DFT results

Q: What does r2SCAN meta-GGA give for the (010) Mo<sub>5</sub>Ti<sub>3</sub> surface [C2/m] (9.0 Å film)?
A: The WF is 4.58 eV.

Task: estimate the DFT (PBEsol) result for the (110) AlCr<sub>2</sub>Mn<sub>3</sub> surface [P4/mmm] (4.0 Å film) (remark: doubtful).
Answer: WF 4.79 eV

Q: What does DFT (PBEsol) give for the (10-10) Sc<sub>4</sub>SiZn<sub>3</sub> surface [R-3m] (5.4 Å film)?
A: The WF is 3.46 eV.

Q: What does DFT (PBEsol) give for the (10-10) Pt<sub>2</sub>ScZn surface [P6<sub>3</sub>/mmc] (11.1 Å film)?
A: The WF is 4.23 eV.

Q: What does HSEsol+SOC give for the (100) surface of MoPt2 [Immm] (8.2 Å film)?
A: The WF is 5.01 eV.

Q: What does r2SCAN meta-GGA give for the (11-20) surface of Fe5Co [P-3m1] (5.9 Å film)?
A: The WF is 4.91 eV.

Task: estimate the HSEsol result for the (100) CHf<sub>2</sub>N<sub>2</sub>Nb surface [I4mm] (9.5 Å film).
Answer: WF 3.26 eV

Q: What does mBEEF give for a (110)-oriented slab of BiIrTh (about 7 Å thick)?
A: The WF is 3.74 eV.

Task: estimate the MS-B86bl result for the (100) CuIr surface [C2/m] (17.1 Å film).
Answer: WF 5.14 eV

Task: estimate the r2SCAN meta-GGA result for the (11-20) C<sub>4</sub>MoSi<sub>2</sub>Ta surface [P3m1] (6.3 Å film).
Answer: WF 4.46 eV

Task: estimate the r2SCAN meta-GGA result for the (11-20) La<sub>2</sub>Mg<sub>3</sub>Zn<sub>3</sub> surface [R3m] (10.0 Å film).
Answer: WF 3.39 eV

Task: estimate the r2SCAN+D3(BJ)-ATM result for the (110) Ga<sub>4</sub>Rh<sub>5</sub>Ti surface [P4/mmm] (8.3 Å film).
Answer: WF 4.74 eV